DFT results

cubic SnBaO3 (Pm-3m), In_Sn center, site fraction 1/8 by PBEsol → substitution energy 2.07 eV
SnCoSc (Fmmm), (110) slab, 4.6 Å slab by PBEsol → density of states within about 0.2 eV of the Fermi level 0.811 states/eV per atom
ordered Sb0.5PAs0.5Ga (Imm2), (100) slab, 5.9 Å slab by PBEsol → electron affinity 4.72 eV
ordered Hf0.5Zr0.5O2 (P-4m2) by PBEsol → lattice constant a 3.573 Å, lattice constant c 5.153 Å
GeSi11 (P-4m2) by PBE → lattice constant a 3.889 Å, lattice constant c 16.48 Å
SnCdPAs (R3m), (11-20) slab, 4.2 Å slab by PBEsol → mean distance to the nearest neighbour 2.504 Å, distance between the film's outermost nuclei 3.128 Å, shortest distance between two atoms 2.444 Å
Na2CO3 (P-1), Va_O^{0} center (site 1 of 2), relative to the pure elements, supercell of 36 atoms by PBE → defect formation energy 4.51 eV
ScAgS2 (R3m), (11-20) slab, 5.6 Å slab by PBE → mean distance to the nearest neighbour 2.447 Å, distance between the film's outermost nuclei 4.174 Å, shortest distance between two atoms 2.385 Å
GeSiCSn (P6_3mc), In_Ge center, site fraction 1/8 by r²SCAN → lattice constant a 3.722 Å, lattice constant c 12.51 Å, mean distance from the doped site to its 4 nearest neighbours 2.528 Å, change in volume per atom 1.580 %
beta-BaZn2As2 (I4/mmm), (101) surface, 7.8 Å film by PET-OMAD-S (machine-learned potential) → surface energy 0.59 J/m2
θ-TaN (P-6m2), Se substituting for N, 1 in 18 by r²SCAN → density of states within about 0.4 eV of the Fermi level 0.076 states/eV per atom
SnPb2Se3 (I4/mmm), (100) slab, 4.3 Å slab by optB86b-vdW (remark: doubtful: it includes the strain energy of another functional's geometry) → surface energy 0.36 J/m2
zincblende InAs (F-43m), Va_In^{0} center, in the indium-rich limit, using a cell of 32 atoms by PBE (remark: doubtful: it includes the strain energy of another functional's geometry) → defect formation energy 2.75 eV
WS3 (P4/ncc), two-dimensional structure, 3 layers thick by HSE06 → computed smallest direct gap 1.580 eV
HfCe3O8 (Pm-3m) by PBE (remark: doubtful: the cell and its end members may not have kept one structure) → energy of mixing from CeO2 and HfO2 in the Fm-3m structure 46.89 meV/atom
NbK6SbSe8 (R3) by PBE0@PBE → computed band gap 3.11 eV
MoCr2Si (Ama2) by PBE → volume 12.7 Å³/atom
Sb2SeTe2 (R3m) by PBE+D3(BJ) → energy of formation -0.16 eV/atom
ordered Sc0.5In0.5N (R-3m), (11-20) slab, 9.9 Å slab by HSEsol → computed band gap 1.29 eV
Ti2Pt2GeSi (R3m), (11-20) surface, 4.2 Å film by AM05 (remark: doubtful: it includes the strain energy of another functional's geometry) → surface energy 2.12 J/m2
Al6CuAg (Pmmm), Pd_Cu center, site fraction 1/4 by PBE → lattice constant a 2.841 Å, lattice constant b 5.728 Å, lattice constant c 7.866 Å, mean distance from the doped site to its 12 nearest neighbours 2.778 Å, change in volume per atom 0.376 %
Hf4CN3 (C2/m), (010) slab, 8.1 Å slab by PBE → surface energy 2.96 J/m2
Al2CTe (R3m), (11-20) surface, 5.4 Å film by HSE06 (remark: doubtful: the step to a band edge, which was taken from another method's bands, may not hold here) → electron affinity 3.99 eV
Ta2YLaO8 (P2), P_O center (site 2 of 4), site fraction 1/16 by HSE06@PBE → computed widest gap near the Fermi level 1.443 eV, computed gap between filled and empty levels 1.278 eV, net spin moment of the cell 1 μB, largest spin moment on one atom 0.264 μB